Computed values

At the r²SCAN+rVV10 with HSE06 band edges level, indium disilicate (110) deposited on monoclinic zirconia(110) shows a valence band lineup (In2Si2O7 measured from ZrO2) of -0.637 eV and a conduction band lineup (In2Si2O7 measured from ZrO2) of -1.06 eV.